DFT results

C<sub>5</sub>H<sub>6</sub>AgClN<sub>2</sub>O<sub>4</sub> (P-1) / r²SCAN+rVV10 / C44: 8.2 GPa / C55: 13.5 GPa / C66: 11.9 GPa / C14: 2.6 GPa / C15: -7.7 GPa / C16: -4.9 GPa